{"compound": "interstitial H near the interface of nitrided SiO2 on 4H-SiC(11-20)", "system": "1.4 Å into the amorphous SiO2 from interface 1, bonded to 1 N at charge +1, bonded to 1 Si at charge -1", "method": "HSE06", "remark": "one site in one model; its depth differs with its charge; this method missed its lab check", "ε(+1/-1) − E_VBM, 4H-SiC [eV]": 2.66, "E_C − ε(+1/-1) of 4H-SiC [eV]": 0.47, "(+1/-1) charge transition level above the VBM of amorphous SiO2 [eV]": 5.20, "CTL (+1/-1) depth below the a-SiO2 CBM [eV]": 2.27}
{"compound": "oxygen vacancy with H added, close to the interface between Al2O3 and 4H-SiC(0001)", "system": "0.8 Å into the amorphous Al2O3 from interface 1, the Si face, (0001), of 4H-SiC against Al2O3", "method": "HISS", "remark": "one site in one model; a metastable level in HSE06; includes a wider rearrangement of the stack; the same calculation in HSE06 missed its lab check", "ε(0/-1) − E_VBM, 4H-SiC [eV]": 2.44}